{"formula": "CsRbGe2Br6", "sg": "Pm", "case": "on the lattice of CsRbGe2I6", "xc": "PBE0", "calculated Eg [eV]": 4.88}